DFT results

Calculations on Cd$_{6}$S$_{3}$Se$_{2}$Te [P31m] with r2SCAN yield a lattice constant a of 7.440 Å, a lattice constant c of 7.019 Å, a density of 5.212 g/cm³ and a mean distance to the nearest neighbour of 2.591 Å.